HSE06@PBE run on MoWS4 (Cm), sheet, 1 layer finished: IP = 6.0 eV
GGA-PBEsol run on m-HfO2(001) surface, 5.2 Å film finished: IP = 7.2 eV
PBE+D3(BJ) run on gallium aluminum antimonide (GaAl2Sb3), (11-20) film, about 9 Å thick ({110} on the underlying cubic axes) finished: IP = 4.6 eV
GGA-PBEsol run on NaBaBi intermetallic (P-62m, hexagonal), (10-10)-oriented surface, 22.3 Å film finished: IP = 2.7 eV
GGA-PBE run on Ga3PAsSb (Imm2), (100) surface, 4.1 Å film finished: IP = 4.7 eV
GGA-PBE run on sodium lanthanum oxide (NaLaO2), (110) film, about 8 Å thick, with Sm for the outermost La finished: IP = 2.9 eV
r²SCAN run on zirconium hafnium carbide (ZrHfC2) (R-3m, rhombohedral), (10-10)-oriented surface, 3.8 Å film finished: IP = 3.7 eV
HSE06@PBE run on Ga6TeSe5, sheet (remark: doubtful) finished: IP = 6.0 eV